DFT results

Q: What does LAK on r²SCAN geometries give for a Ga atom (neighbours O at 1.84, 1.85 and 1.89 Å; nearest metal Zn at 2.90 Å; 1.97 Å from the defect) with the most spin in its sphere at an O vacancy holding one H (charge 0; as H on metal; the missing O was bonded to 1 In, 1 Ga and 2 Zn; nearest metals Ga at 2.0 Å, Zn at 2.2 Å, In at 2.3 Å, Zn at 2.4 Å and In at 3.5 Å) in amorphous InGaZnO4 (remark: a learned potential made the glass; it may ionize in a larger cell; this form is never the stable one in HSE06)?
A: The integrated s spin density within the atom's PAW sphere is 0.175 electrons, the p-orbital spin population in the atom's PAW sphere is 0.119 electrons and the d contribution to the atomic spin moment inside the PAW sphere is -0.002 electrons.